Computed values

1. Sc2NBr3 in Ibam, No. 72, at 3 GPa: r²SCAN harmonic mean of the directional hole effective masses 0.561 m₀
2. CsCl-type CsBr in Pm-3m, at 3 GPa: SCAN harmonic mean of the directional hole effective masses 0.971 m₀
3. Al2PbS4 in Cccm, No. 66, +2% biaxial strain in the (001) plane: DFT-LDA harmonic mean of the directional hole effective masses 0.753 m₀
4. BaLi4N2 in I41/amd, No. 141, +1% biaxial strain in the (110) plane: PBE+D3(BJ) (remark: doubtful) harmonic mean of the directional hole effective masses 2.020 m₀
5. ordered PbHf0.5Ti0.5O3 in Fm-3m, No. 225: DFT-LDA harmonic mean of the directional hole effective masses 0.428 m₀
6. monoclinic In2Ge2O7, -1% uniaxial strain along [010]: GGA-PBEsol harmonic mean of the directional hole effective masses 1.177 m₀, energy relative to the unstrained structure 0.424 meV atom⁻¹, uniaxial stress σ (positive in tension) -0.868 GPa
7. Al2InAsP2 in Cm, No. 8: GGA-PBE harmonic mean of the directional hole effective masses 0.245 m₀, polycrystalline shear modulus in the Voigt-Reuss-Hill approximation 39.03 GPa, E_VRH 98.68 GPa, Poisson's ratio (Hill) 0.264, estimated Vickers hardness (empirical correlation) 5.894 GPa
8. anti-Ruddlesden-Popper Sr4P2O in I4/mmm, +1.5% biaxial strain in the (001) plane: GGA-PBE harmonic mean of the directional hole effective masses 0.567 m₀, energy relative to the unstrained structure 3.961 meV atom⁻¹, mean biaxial stress (tension positive) 1.584 GPa